Formula, Space group, Case, Functional, Total spin-up minus spin-down population of the Hg atoms [electrons], Total spin-up minus spin-down population of the In atoms [electrons], Total spin-up minus spin-down population of the O atoms [electrons]
bixbyite In₂O₃, "Ia3̄, cubic", "Hg_In, net charge 0, electron spin 1/2, host In site with 6 bonds to O averaging 2.19 Å, symmetry close to C2", HSE06, 0.21, -0.02, 0.81